DFT results

tetragonal Pt2Fe5Mn in I4/mmm, #139; PET-OMat-S (machine-learned potential); average volume per atom: 13.0 A^3/atom
cubic W5V3 in Im-3m, #229, -1.2% strain applied along the [111] axis; GGA-PBEsol; average volume per atom: 14.6 A^3/atom